First-principles data

formula	system	method	remark	Bader charge of Mo (ground state) [e]	Bader charge of Mo (with the core hole, counting its charge) [e]
Mo(110)-(2×1)-O (θ = 1/2, 3-fold hollow sites)	surface Mo atom (bonded to O and 10 Mo, and to O of the adsorbate; 1.1 Å below the adsorbate-free surface's top heavy atom) beside intact adsorbed CF3COOH, coverage 0.89 per nm²	r2SCAN on r2SCAN+rVV10 geometries	at best metastable, as a reacted form is lower	0.55	0.11